* Rh(CH$_{2}$CHCH$_{2}$)(CO)$_{2}$* → Rh(CO)$_{2}$* + CH$_{2}$CHCH$_{2}$* on Rh(111): harmonic transition-state theory on optB88-vdW//rev-vdW-DF2 (remark: the same calculation in rev-vdW-DF2 missed its lab check on barriers; DFT didn't follow the whole path) 200 °C forward rate constant, log10(k/s⁻¹) 6.8, 300 °C forward rate constant, log10(k/s⁻¹) 7.8, 400 °C forward rate constant, log10(k/s⁻¹) 8.4, lg(k$_{rev}$/s⁻¹) at 300 °C, site-normalised, unit coverages 7.1, log10 of the reactive sticking coefficient at 300 °C 0.0
* surface reaction SiF$_{3}$_ads → SiF$_{2}$_ads + F_ads on single-crystal Mo(110): harmonic transition-state theory on r²SCAN+rVV10//rev-vdW-DF2 (remark: the same calculation in rev-vdW-DF2 missed its lab check on barriers) 200 °C forward rate constant, log10(k/s⁻¹) 6.5, 300 °C forward rate constant, log10(k/s⁻¹) 7.6, 400 °C forward rate constant, log10(k/s⁻¹) 8.4, lg(k$_{rev}$/s⁻¹) at 300 °C, site-normalised, unit coverages 9.1
* reaction Mo(CH3C(CH2)(CH3)N)((CH3)3CN)* → Mo((CH3)3CN)* + CH3C(CH2)(CH3)N* on Si-terminated hexagonal MoSi2(10-11): harmonic transition-state theory on rev-vdW-DF2 (remark: this method missed its lab check on barriers; the saddle has no imaginary mode on a rigid slab) 200 °C forward rate constant, log10(k/s⁻¹) 0.5, 300 °C forward rate constant, log10(k/s⁻¹) 2.7, 400 °C forward rate constant, log10(k/s⁻¹) 4.3, lg(k$_{rev}$/s⁻¹) at 300 °C, site-normalised, unit coverages 3.3
* Si$_{2}$H$_{6}$* → SiH$_{3}$SiH$_{2}$* + H* on Ru(0001) already carrying 5.9 × 10¹⁴ O adatoms/cm², 1.02 nm² of surface per periodic cell: harmonic transition-state theory on optB88-vdW//rev-vdW-DF2 (remark: the same calculation in rev-vdW-DF2 missed its lab check on clean surfaces' barriers; an adsorbate has partly split; it may split as it lands) 200 °C forward rate constant, log10(k/s⁻¹) 12.9, 300 °C forward rate constant, log10(k/s⁻¹) 12.9, 400 °C forward rate constant, log10(k/s⁻¹) 13.0
* Al(C$_{2}$H$_{5}$)$_{2}$(CH$_{3}$)* → Al(C$_{2}$H$_{5}$)(CH$_{3}$)* + C$_{2}$H$_{5}$* on Al-terminated Al$_{3}$Ta(110): harmonic transition-state theory on r²SCAN+rVV10//rev-vdW-DF2 (remark: the same calculation in rev-vdW-DF2 missed its lab check on barriers) 200 °C forward rate constant, log10(k/s⁻¹) 10.0, 300 °C forward rate constant, log10(k/s⁻¹) 10.6, 400 °C forward rate constant, log10(k/s⁻¹) 10.9, lg(k$_{rev}$/s⁻¹) at 300 °C, site-normalised, unit coverages 11.1, log10 of the reactive sticking coefficient at 300 °C 0.0
* the reaction CNH2* → CNH* + H* on Al/Ni-terminated NiAl(110): harmonic transition-state theory on rev-vdW-DF2 (remark: this method missed its lab check on barriers) 200 °C forward rate constant, log10(k/s⁻¹) 0.7, 300 °C forward rate constant, log10(k/s⁻¹) 2.8, 400 °C forward rate constant, log10(k/s⁻¹) 4.2, lg(k$_{rev}$/s⁻¹) at 300 °C, site-normalised, unit coverages 0.9
* CH$_{3}$NH$_{2}$* → CH$_{3}$* + NH$_{2}$* on Ir(111): harmonic transition-state theory on r²SCAN+rVV10//rev-vdW-DF2 (remark: the same calculation in rev-vdW-DF2 missed its lab check on barriers; a stray imaginary mode, so a lower structure may lie near) 200 °C forward rate constant, log10(k/s⁻¹) -13.5, 300 °C forward rate constant, log10(k/s⁻¹) -8.7, 400 °C forward rate constant, log10(k/s⁻¹) -5.4, lg(k$_{rev}$/s⁻¹) at 300 °C, site-normalised, unit coverages -8.6, log10 of the reactive sticking coefficient at 300 °C -11.3
* decomposition of surface-bound RuCl₄ to RuCl₃* and Cl* on Ru/Si-terminated CsCl-type RuSi (110): harmonic transition-state theory on RPBE//rev-vdW-DF2 (remark: further bonds break past the saddle) 200 °C forward rate constant, log10(k/s⁻¹) 9.8, 300 °C forward rate constant, log10(k/s⁻¹) 10.4, 400 °C forward rate constant, log10(k/s⁻¹) 10.8, lg(k$_{rev}$/s⁻¹) at 300 °C, site-normalised, unit coverages 7.3, log10 of the reactive sticking coefficient at 300 °C 0.0
* surface reaction CF$_{2}$C(O)CCO_ads → CFC(O)CCO_ads + F_ads on single-crystal Cu(111): harmonic transition-state theory on rev-vdW-DF2 (remark: this method missed its lab check on barriers) 200 °C forward rate constant, log10(k/s⁻¹) 7.0, 300 °C forward rate constant, log10(k/s⁻¹) 8.1, 400 °C forward rate constant, log10(k/s⁻¹) 8.8, lg(k$_{rev}$/s⁻¹) at 300 °C, site-normalised, unit coverages 6.2
* conversion of adsorbed CHCHC(CHC)CHC and adsorbed oxygen into adsorbed CCHC(CHC)CHC and adsorbed OH on Ni(111): harmonic transition-state theory on RPBE//rev-vdW-DF2 log₁₀(k$_{1}$/s⁻¹), forward step, per site with θ = 1 for each adsorbed reactant, T = 200 °C -0.2, log₁₀(k$_{1}$/s⁻¹), forward step, per site with θ = 1 for each adsorbed reactant, T = 300 °C 2.2, log₁₀(k$_{1}$/s⁻¹), forward step, per site with θ = 1 for each adsorbed reactant, T = 400 °C 3.8, lg(k$_{rev}$/s⁻¹) at 300 °C, site-normalised, unit coverages 4.0
* the reaction SiICH2CHCH2* → SiCH2CHCH2* + I* on Si-terminated MnP-type RhSi(011) (axes b < a < c): harmonic transition-state theory on optB88-vdW//rev-vdW-DF2 (remark: the same calculation in rev-vdW-DF2 missed its lab check on barriers) 200 °C forward rate constant, log10(k/s⁻¹) 9.7, 300 °C forward rate constant, log10(k/s⁻¹) 10.2, 400 °C forward rate constant, log10(k/s⁻¹) 10.6, lg(k$_{rev}$/s⁻¹) at 300 °C, site-normalised, unit coverages 9.0
* splitting of chemisorbed SiBrI into adsorbed SiI and a bromine adatom on Si-terminated Mo$_{3}$Si(110): harmonic transition-state theory on r²SCAN+rVV10//rev-vdW-DF2 (remark: the same calculation in rev-vdW-DF2 missed its lab check on barriers) 200 °C forward rate constant, log10(k/s⁻¹) 8.5, 300 °C forward rate constant, log10(k/s⁻¹) 9.3, 400 °C forward rate constant, log10(k/s⁻¹) 9.8, lg(k$_{rev}$/s⁻¹) at 300 °C, site-normalised, unit coverages 8.8